DFT results

In₈AgLa₂ in P4/mmm, no. 123
functional: DFT-r2SCAN
E_f: -0.45 eV atom⁻¹

ordered Bi₂Te₂.₅S₀.₅ in Cm, no. 8
functional: rev-vdW-DF2
E_f: -0.23 eV atom⁻¹